Computed values

With DD-PBE0 on HSE06 geometries, we obtain for the S-Sn pair (S_O–Sn_Si) in low quartz (SiO2) (charge +3, spin 1/2, about C1 symmetry, nucleus: Sn with 3 O at 1.91 to 2.24 Å and 1 Si at 2.62 Å, part of the defect, 3.54 Å from the atom with the most spin) (remark: the isotropic part lacks core polarization) an isotropic ¹¹⁹Sn hyperfine coupling a of 0.94 MHz and an axial ¹¹⁹Sn hyperfine coupling b (A∥ = a + 2b) of -1.53 MHz.
Calculations on a Tc dopant on a Sn site (Tc_Sn) in rutile SnO2 (charge +2, spin 1/2, about D2h symmetry, nucleus: Sn with 6 O at 2.04 to 2.17 Å, 3.76 Å from the atom with the most spin, mean of 4 alike) with DD-PBE0 on HSE06 geometries (remark: the isotropic part lacks core polarization) yield an isotropic ¹¹⁹Sn hyperfine coupling a of -56.8 MHz and an axial ¹¹⁹Sn hyperfine coupling b (A∥ = a + 2b) of -4.50 MHz.
With PBEsol on HSE06 geometries, we obtain for Sn on Hf's site next to W on Hf's site in monoclinic HfO2 (P21/c) (charge +1, spin 1/2, about C1 symmetry, nucleus: Sn with 6 O at 2.02 to 2.17 Å, part of the defect, 3.65 Å from the atom with the most spin) (remark: the isotropic part lacks core polarization) an isotropic ¹¹⁹Sn hyperfine coupling a of -238 MHz and an axial ¹¹⁹Sn hyperfine coupling b (A∥ = a + 2b) of -3.13 MHz.